DFT-LDA gives the Cu_Y^× defect in rhombohedral CuSeY2 (space group #166) (28-atom cell, from the pure elements) (remark: doubtful: it includes the strain energy of another functional's geometry) a formation enthalpy of 2.89 eV.

SCAN+rVV10 gives a neutral P vacancy (9-fold site) in Cs3RbAg2P2 (space group Pm) (32-atom cell, from the pure elements) (remark: doubtful: it includes the strain energy of another functional's geometry) a formation enthalpy of 3.07 eV.